Si(100)(2×1) with 0.5 ML OH and 0.5 ML H paired on each dimer, with OH confined to one side of the row, Si atom (in Cl2Si; bonded to 2 Cl, and to O and Si of the surface) of reacted SiCl2 (turned into Cl2HOSi (with OH from the slab, on Si)), coverage 0.85 per nm² by HSE06 ΔSCF on r2SCAN+rVV10 geometries (remark: its lab check passed, but had no case like this; the surface is metastable, as it has a lower form; other products may be lower) => core-level Si 2p3/2 binding energy (from the vacuum level of the adsorbate-free surface, calibrated to one measured line) 106.61 eV, core-level Si 2p3/2 binding-energy shift (relative to the substrate's own line) 2.93 eV
β-Si3N4(0001) surface with 6.0 NH2 and 6.0 NH groups per nm², Si atom (in a molecule with no bond to the surface; bonded to H and 3 N) of intact adsorbed SiH(NMe2)3, coverage 0.67 per nm² by r2SCAN ΔSCF on r2SCAN+rVV10 geometries (remark: its lab check passed, but had no case like this) => core-level Si 2p3/2 binding energy (from the vacuum level of the adsorbate-free surface, calibrated to one measured line) 105.73 eV, core-level Si 2p3/2 binding-energy shift (relative to the substrate's own line) 1.06 eV, initial-state part of the Si 2p3/2 shift (relative to the substrate's own line) 0.46 eV, final-state (screening) part of the Si 2p3/2 shift (relative to the substrate's own line) 0.60 eV